* bare TiN(100), MoO2Br2 adsorbed on a full inhibitor layer of butanethiol (bound by BuSH → C4H9S* + ½ H2; 5.6 per nm²), less one molecule per cell,, 1.78 nm² cell: r2SCAN+rVV10 (remark: it binds more strongly between the inhibitors; its electronic state is in doubt; the reference layer relaxed to a lower form) nearest-neighbor distance from the molecule's Mo to inhibitor H 3.09 Å, Mo height of the precursor above the pristine layer's top heavy atom 2.0 Å, adsorbate net charge from Bader analysis -0.24 e
* hcp Ru, r2SCAN lattice parameters and atomic positions: r²SCAN ρλ along the a axis at constant λ 5.15 ×10⁻¹⁶ Ω m², ρλ along the c axis at constant λ 3.79 ×10⁻¹⁶ Ω m², product of bulk resistivity and electron mean free path ρ0λ (constant λ, conductivity averaged over directions) 4.60 ×10⁻¹⁶ Ω m²
* one Ir atom on free-standing monolayer 1H-MoSe2 with O in place of one Se of the upper face: HSE06+rVV10 on r2SCAN+rVV10 geometries (remark: not checked against measurements) through-plane migration barrier across the sheet from the deepest site 1.41 eV
* alpha-quartz SiO2 [P3221], Ge on Si's site next to a vacancy of O, charge +2: r²SCAN (remark: such values missed their lab check; an unsure alignment) initial-state ΔBE(Si 2p) vs. defect-free crystal (single atom at r = 3.3 Å from defect center) 1.35 eV, initial-state ΔBE(O 1s) vs. defect-free crystal (single atom at r = 3.5 Å from defect center) 2.77 eV, initial-state ΔBE(Si 2p) vs. defect-free crystal (single atom at r = 3.8 Å from defect center) 1.42 eV, initial-state ΔBE(O 1s) vs. defect-free crystal (single atom at r = 4.2 Å from defect center) 3.90 eV, initial-state ΔBE(Si 2p) vs. defect-free crystal (single atom at r = 4.3 Å from defect center) 1.73 eV, initial-state ΔBE(O 1s) vs. defect-free crystal (single atom at r = 4.8 Å from defect center) 1.64 eV
* product complex of the gas-phase protolysis NiCp2 + HI → NiCpI + CpH, spin multiplicity 3: r2SCAN-D4//ωB97X-D3(BJ) (remark: not checked against measurements) enthalpy change from the free reactants at 298 K -41.2 kJ/mol
* P adlayer on the mixed Ni/Si-terminated NiSi(111) surface, surface cell area 1.16 nm²: optB88-vdW//rev-vdW-DF2 (remark: not checked against measurements) ΔEf per adsorbate at 13.8 nm^-2 vs. PH3(g) and H2(g), mean -0.40 eV, ΔEf per adsorbate at 15.5 nm^-2 vs. PH3(g) and H2(g), mean -0.20 eV
* zinc-blende InAs [F-43m, #216], Te-on-As substitution (Te_As), q = +1, n_def = 1 × 10²⁰ cm⁻³, no scattering by free carriers: r2SCAN + T-matrix and Boltzmann transport (remark: this method missed its lab check on dopants that give free carriers; the host's gap nearly or wholly closes in this functional) mean phonon-defect scattering rate at 0.5 THz (mass perturbation only) 0.014 ns⁻¹, mean phonon-defect scattering rate at 1 THz (mass perturbation only) 0.45 ns⁻¹, mean phonon-defect scattering rate at 1.5 THz (mass perturbation only) 6.2 ns⁻¹, mean phonon-defect scattering rate at 2 THz (mass perturbation only) 2.7 ns⁻¹
* N occupying the oxygen site in a-InGaZnO4 cooled from the melt at 3 K/ps, fourfold-coordinated O site, originally 1.88 Å from Ga, 2.02 and 2.10 Å from two Zn, 2.29 Å from In: HSE06 (relaxed in HSE06) (remark: a learned potential made the glass; not checked against measurements, and a related check on crystals missed; one site in one model; includes a lasting rearrangement of the glass) (0/+) charge transition level below the CBM 0.24 eV, (-/+) charge transition level above the VBM 2.11 eV, (0/+) charge transition level above the VBM 2.42 eV
* wurtzite GaN with Sc on 16.7% of the cation sites, with the dopants filling whole columns along c, stress-free, Ga40Sc8N48 cell: r2SCAN+rVV10 cell volume per cation 23.53 Å3, c/a ratio 1.602, u_avg (wurtzite internal parameter) 0.3811
* InMe3 adsorbed on hydroxylated monoclinic HfO2(-111), with 2.3 terminal OH, 2.3 bridging OH and 2.3 H2O per nm², coverage 0.76 per nm², intact: ωB97M-V//r2SCAN+rVV10 (remark: not checked against measurements; a bond of the surface opens) adsorption energy, defined as E(adsorbate/surface) − E(surface) − E(free adsorbate) -1.15 eV
* amorphous Al2O3 with F (rearranged, 3.6 O replaced per nm², 2 F added per O removed), removal of one surface atom as AlF3(g), 1.11 nm² surface cell: rev-vdW-DF2//r2SCAN+rVV10 (remark: not checked against measurements; a rebuilt layer, which a real surface needn't reach; an upper bound; one patch of a glass that a learned potential made) lowest-energy removal cost among the sites examined, any ligands taken off the surface 2.81 eV
* Cl_O defect in a-Ga-Zn-O (Ga/Zn = 1/5), O site originally coordinated by Ga (1.84 Å) and three Zn (1.96, 2.06, 2.15 Å), EF at the CBM, referenced to ½Cl2 and ½O2: DD-PBE0 (remark: a learned potential made the glass; not checked against measurements; one site in one model; the ion has left its site, so it's more like an interstitial near a neutral vacancy) formation energy of the defect in the -1 charge state 1.50 eV
* the reaction NiCl2* + Si* → NiCl* + SiCl* on Si-terminated NiSi2(111): harmonic transition-state theory on rev-vdW-DF2 (remark: this method missed its lab check on barriers; the path may rise further; the barrier may be too low, as DFT didn't follow the whole path; a lower minimum lies just before the saddle; only an estimate, as no saddle converged) log10 of the forward rate constant in site⁻¹ s⁻¹ at 200 °C and unit coverages 10.7, log10 of the forward rate constant in site⁻¹ s⁻¹ at 300 °C and unit coverages 11.0, log10 of the forward rate constant in site⁻¹ s⁻¹ at 400 °C and unit coverages 11.2
* free pair of neutral yttrium and iodine atoms, lowest state found, classical two-body scattering using the repulsive portion of V(R), COM collision energy: scalar-relativistic r2SCAN (remark: not checked against measurements) MTCS at 100 eV 5.88 Å², MTCS at 300 eV 3.56 Å², MTCS at 1000 eV 1.90 Å², MTCS at 3000 eV 1.01 Å²
* bare Si(001) slab with the (2×1) reconstruction, gain peak (mostly the As-H stretch of AsH2 bonded to Ge; the higher in wavenumber of 2 such) in the infrared difference spectrum (after less before, reacting groups only, field normal to the surface, 20 cm-1 line width) of the step AsH3(g) → AsH2* + H* (at neighbouring atoms of two dimers in one row (bare Ge and bare Ge)), cell area 2.4 nm²: r2SCAN+rVV10 (remark: the product may have lower forms) harmonic vibrational wavenumber ν̃ 2155 1/cm
* deprotonation of [Ni(C6H6O7)(H2O)3] to [Ni(C6H5O7)(H2O)3]⁻ and H⁺ in aqueous solution, ligand, in any protonation state: citrate: PBE0-D3(BJ)/SMD//B3LYP-D4 with no outer waters and a literature proton hydration energy (remark: the same calculation in ωB97M-V/SMD missed its lab check; the method's mean absolute error on like measurements is 4.1 log units) negative base-10 logarithm of the acid dissociation constant at 25 °C 4.3